Computed values

AgBaBiPdSb (Pma2) (2/2 superlattice) was studied in v2-sregTM, where its density of states N(E) averaged over approximately E<sub>F</sub> ± 0.4 eV equals 0.413 states/eV per atom.
Within HSE06+D3(BJ), tantalum niobium sulfide (TaNbS<sub>4</sub>) (R3m) (2/2 superlattice) is found to have a formation energy of -1.27 eV per atom.